Calculated properties

According to DFT (r2SCAN), an O atom (bonded to 1 In, 1 Ga and 2 Zn at 1.86 to 2.18 Å) in low-density a-InGaZnO4 (ρ = 5.53 g/cm³) (sample 6, generated by quenching, no defect introduced) (remark: such values missed their lab check; a learned potential made the glass) has a C_Q (e²qQ/h) of ¹⁷O of -2.56 MHz and an EFG asymmetry parameter η of 0.16.